r2SCAN shifted to the HSE06 gap run on AgP3O8 (space group C2/m) finished: refractive index at 589 nm (along b) = 1.66, refractive index at 589 nm (at 27° from a) = 1.67, refractive index at 589 nm (at 30° from c) = 1.71
r2SCAN run on Nb9Ni4Ge (space group I4/mcm) finished: colour CIELAB (L*) = 83, colour CIELAB (a*) = 1, colour CIELAB (b*) = 2, colour CIELAB (C*) = 2